DFT results

| Formula | Symmetry | Case | Functional | Remark | Computed bandgap energy [eV] |
|---|---|---|---|---|---|
| VBrCl | Cm | -1% uniaxial strain along [100] | optB88-vdW | doubtful: the k-points may have missed a band edge, or a crossing of bands | 1.29 |